Computed values

Pt3Ag5 (space group P4/mmm) | PBEsol (remark: doubtful) | density of states within about 0.4 eV of the Fermi level 0.729 states/eV per atom
NaMg2InSe4 (space group I-42m), (100) surface, 6.2 Å film | HISS | ionization potential 6.33 eV
Ca8Bi3AsO2 (space group Amm2) | r²SCAN | hole mass (harmonic mean over directions) 0.260 m_e | energy of mixing from Ca4Bi2O and Ca4As2O in the I4/mmm structure 5.702 meV/atom
TaNb2Si6 (space group C222), (001) surface, 6.6 Å film | PBEsol+DMFT | calculated band gap 0.00 eV
(110) CrMnRuAs surface (space group F-43m), d_slab = 8.3 Å | r²SCAN | density of states within about 0.2 eV of the Fermi level 0.469 states/eV per atom | spin polarisation near the Fermi level 84.25 % | largest spin moment on one atom 4.230 μB
Mg2MnNi3 (space group P63/mmc), (10-10) surface, 12.7 Å film | HISS | calculated band gap 0.00 eV
(11-20) In3AlAs2Sb2 surface (space group P3m1), d_slab = 4.4 Å | LDA | electron affinity 3.80 eV
211 MAX phase Nb2AlC, iron atom occupying an aluminum lattice site (FeAl), x_Fe = 12.5% | r²SCAN | lattice constant a 3.104 Å | lattice constant c 13.95 Å | mean distance from the doped site to its 12 nearest neighbours 2.986 Å | change in volume per atom 0.093 %
Mg2BiPO6 (space group Cmcm), silicon atom occupying a bismuth lattice site (SiBi), 1 of 4 replaced | HSE06 | lattice constant a 7.772 Å | lattice constant b 12.01 Å | lattice constant c 5.222 Å | mean distance from the doped site to its 4 nearest neighbours 1.780 Å | change in volume per atom -1.446 %
(110) KTaN2 surface (space group I-42d), d_slab = 8.2 Å | sX-LDA | ionization potential 4.07 eV
(110) Au5Cu3 surface (space group P4/mmm), d_slab = 4.0 Å | PBEsol | density of states within about 0.2 eV of the Fermi level 0.324 states/eV per atom
Co2PtNi (space group P4/mmm), neutral nitrogen interstitial defect (N(i)), 32-atom supercell | r²SCAN | density of states within about 0.4 eV of the Fermi level 0.759 states/eV per atom | spin polarisation near the Fermi level -62.71 % | net spin moment of the cell 40.34 μB | largest spin moment on one atom 2.114 μB
Mg2SeI2 (space group R-3m), ultrathin sheet, 1 monolayer | rev-vdW-DF2 | energy of formation -1.30 eV per atom
MnCoPtNi (space group Pmmm), aluminum atom occupying a platinum lattice site (AlPt), 1 of 8 replaced | PBEsol | density of states within about 0.4 eV of the Fermi level 1.218 states/eV per atom | spin polarisation near the Fermi level 24.28 % | largest spin moment on one atom 2.923 μB
RuAlO4 (space group P2_1/c), sulfur atom occupying an oxygen lattice site (SO) (next to 2 Al and 1 Ru), 1 of 24 replaced | r²SCAN (remark: doubtful: the cells may be in different spin or electronic states, so their differences needn't come from the stated change) | substitution energy 3.33 eV
Sn2As2STe4 (space group C2/m) | rev-vdW-DF2 | lattice constant a 7.243 Å | lattice constant b 4.177 Å | lattice constant c 16.77 Å | density 6.084 g/cm³ | mean distance to the nearest neighbour 2.916 Å | mean distance from As to its 6 nearest neighbours 2.948 Å
(010) Sc2VC2 surface (space group C2/c), d_slab = 14.5 Å | HSE06 | work function 3.09 eV
(010) In3GaN2As2 surface (space group Cm), d_slab = 9.6 Å | HSE06 | calculated band gap 1.07 eV
(100) LaPtAlSi2 surface (space group I4mm), d_slab = 8.7 Å | HSE06 | calculated band gap 0.00 eV
argutite (germanium dioxide), (100) surface, d_slab = 11.1 Å | HSE06@PBE | ionization potential 9.73 eV
V2ZnN (space group P6_3/mmc) | HSE06 | calculated band gap 0.00 eV
Tl2Hg3Se4 (space group C2/c), Mg substituting for Tl, 1 in 8 | HSE06 (remark: doubtful: it includes the strain energy of another functional's geometry) | substitution energy -0.38 eV
Ti2Ta, (10-11) surface slab, approx. thickness 9 Å, Zr instead of the outermost Ti | N12-SX | density of states within about 0.2 eV of the Fermi level 0.986 states/eV per atom
In3AlAs4 (space group Pm), Ge substituting for Al (site 1 of 2), 1 in 4 | TM (remark: doubtful: it includes the strain energy of another functional's geometry) | substitution energy 1.18 eV
Ba2CaIn2Sb4 (space group C2/m) | r²SCAN | energy of formation -0.90 eV per atom
(110) TaRu2Fe surface (space group Fm-3m), d_slab = 4.3 Å | LDA | work function 4.58 eV
Sc2Rh4Zn2B (space group I4/mmm) | PBEsol+DMFT | largest lasting moment of a d shell in the paramagnet 0.035 μB | largest instantaneous moment of a d shell 1.159 μB | mass enhancement of the quasiparticles 1.047
(100) RbO2F2 surface (space group C2/m), d_slab = 10.0 Å | HSE06 (remark: doubtful: it includes the strain energy of another functional's geometry) | surface energy 0.07 J/m²
(100) SrAg2SbAs surface (space group P4/nmm), d_slab = 6.9 Å | MS1 | calculated band gap 0.00 eV
CoNi3 (space group Imm2) | PET-OMat-S (machine-learned potential) | bulk modulus 194 GPa
NaAcPo2 (space group R-3m) | r²SCAN | calculated smallest direct gap 2.303 eV
FeCo2Ga4 (space group I4/mmm), neutral iron-on-gallium antisite (FeGa), 28-atom supercell | PBEsol | spin polarisation near the Fermi level -3.37 %